Calculated properties

monoclinic HfO2 [P21/c], C at the O position next to Mg at the Hf position, charge 0, spin 1, on the O site with 3 Hf at a mean 2.08 Å, about C1 symmetry, nucleus: Hf with 6 O at 2.03 to 2.28 Å and 1 C at 2.47 Å, 2.47 Å from the atom with the most spin by DD-PBE0 on HSE06 geometries (remark: the ground state is unsure) → net spin on the atom (in its Voronoi cell) 0.086 electrons
4H-CSi [P63mc], Pt interstitial, 4H polytype, charge -1, spin 1/2, about C1 symmetry, nucleus: Si with 4 C at 1.87 to 1.90 Å and 1 Si at 2.54 Å, 2.54 Å from the atom with the most spin by PBEsol on HSE06 geometries → net spin on the atom (in its Voronoi cell) 0.041 electrons